[LDA] Ge2Si (Imma), +2.25% shear strain between [001] and [100] (remark: doubtful: the gap is so narrow that the bands may be inverted): harmonic average of the effective mass of holes over crystal directions = 0.102 m0
[GFN1-xTB (tight binding)] WMoS4, two-dimensional (2D) nanosheet, +1.5% in-plane uniaxial strain perpendicular to the shortest lattice vector: harmonic average of the effective mass of holes over crystal directions = 1.104 m0, strain energy = 1.935 meV per atom, σ2D (uniaxial, tensile positive) = 1.340 N/m
[PBE] alpha-CoNaO2, pressure: 20 GPa: harmonic average of the effective mass of holes over crystal directions = 3.466 m0
[PBEsol] tetragonal Zr2LaKO6 (P4/mmm, no. 123) (remark: doubtful): harmonic average of the effective mass of holes over crystal directions = 1.583 m0
[r2SCAN] trigonal AlB2PAs2 (P3m1, no. 156): harmonic average of the effective mass of holes over crystal directions = 0.299 m0
[GLLB-SC] monoclinic Na2H2SbCl (Pm, no. 6) (remark: doubtful): harmonic average of the effective mass of holes over crystal directions = 0.768 m0
[PBEsol] trigonal Ga5InN6 (P31m, no. 157), (10-10) plane strained biaxially by -1%: harmonic average of the effective mass of holes over crystal directions = 0.383 m0, strain energy = 2.721 meV per atom, mean in-plane stress σ∥ (positive = tensile) = -3.526 GPa
[PBEsol] trigonal Zn3HgCd2S6 (P3m1, no. 156): harmonic average of the effective mass of holes over crystal directions = 0.405 m0
[PBE+D3(BJ)] orthorhombic PbSi3C4 (Pmm2, no. 25): harmonic average of the effective mass of holes over crystal directions = 0.642 m0
[r2SCAN] monoclinic MoWS2Te2 (Cm, no. 8), (100) plane strained biaxially by -0.75%: harmonic average of the effective mass of holes over crystal directions = 1.546 m0
[r2SCAN] Mg5Se4Te (I-4m2): harmonic average of the effective mass of holes over crystal directions = 0.748 m0
[PBE] trigonal BiCuO2 (P3m1, no. 156), pressure: 4 GPa (remark: doubtful): harmonic average of the effective mass of holes over crystal directions = 1.704 m0
[LAK] monoclinic SnGeSiS6 (Cc, no. 9), (001) plane strained biaxially by -2% (remark: doubtful): harmonic average of the effective mass of holes over crystal directions = 1.164 m0
[RPBE] trigonal Al3Ga2BN6 (P3m1, no. 156): harmonic average of the effective mass of holes over crystal directions = 0.676 m0
[PBEsol] monoclinic HfGeSi4N8 (Pm, no. 6) (remark: doubtful): harmonic average of the effective mass of holes over crystal directions = 3.034 m0
[MS2] orthorhombic Zn2Cd2S3Se (Pmm2, no. 25): harmonic average of the effective mass of holes over crystal directions = 0.375 m0
[PBEsol] tetragonal Pb5STe4 (I4/mmm, no. 139), pressure: 1.5 GPa (remark: doubtful: the gap is so narrow that the bands may be inverted): harmonic average of the effective mass of holes over crystal directions = 0.101 m0
[MS2] Sn2SeTe, sheet: harmonic average of the effective mass of holes over crystal directions = 0.089 m0
[PBE] Ge3SiO8 (C2), +1.6% biaxial strain in the (010) plane, other dimensions held: harmonic average of the effective mass of holes over crystal directions = 3.012 m0, strain energy = 0.848 meV per atom, mean in-plane stress σ∥ (positive = tensile) = 0.804 GPa
[PBEsol] monoclinic La4O4SSe (P2/m, no. 10): harmonic average of the effective mass of holes over crystal directions = 1.208 m0
[revTPSS] tetragonal NbAlSr2O6 (I4/m, no. 87) (remark: doubtful): harmonic average of the effective mass of holes over crystal directions = 1.137 m0
[GLLB-SC] rutile SnO2 (P42/mnm, no. 136), pressure: 8 GPa: harmonic average of the effective mass of holes over crystal directions = 1.701 m0
[PBEsol] GaInSeTe, two-dimensional (2D) nanosheet: harmonic average of the effective mass of holes over crystal directions = 0.194 m0
[PBE] ilmenite-type MgSiO3, -3% biaxial strain parallel to (0001), zero out-of-plane strain (remark: doubtful): harmonic average of the effective mass of holes over crystal directions = 2.770 m0